Task: estimate the the study of a defect in HSE06 (with r²SCAN+rVV10's lattice and size correction) result for Br on the S site in monoclinic CaS3Si (C2/c).
Answer: HSE06 bromine donor ionization energy 1.16 eV, acceptor transition level of the defect above the valence band maximum (HSE06) 2.50 eV and deepest defect level from the nearest band edge (HSE06) 1.16 eV